First-principles data

At the rev-vdW-DF2//r2SCAN+rVV10 level, the etch step (*N)3Si(OH) + H2O(g) + H2O(g) → (*N)2Si(OH)2 + *NH + H2O(g) (H2O breaking the Si-N back bond, with a second H2O as the proton's relay) on β-Si3N4(10-10) with NH2 and NH coverages of 4.5 and 4.5 nm⁻² (1.32 nm² cell) (remark: not checked against measurements; a better way to the gas may need less) shows a desorption energy of the gas-phase product of 0.29 eV.
According to ωB97M-V//r2SCAN+rVV10 with a CCSD(T) cluster correction, the etch step (*O)2SiF2 + HF(g) + NH3(g) → (*O)SiF3 + *OH + NH3(g) (HF breaking the Si-O back bond, with NH3 as the proton's relay) on amorphous SiO2 with 4.1 OH per nm² (at a site where one Si atom starts bonded to F at 1.58, F at 1.58, O at 1.59, O at 1.61 Å, 1.45 nm² cell) (remark: not checked against measurements; a better way to the gas may need less; one patch of a glass that a learned potential made; one site of one small amorphous model; the product is barely a minimum; the reference surface relaxed to a lower form; the surface is metastable, as it has a lower form) has a product desorption energy of 0.73 eV.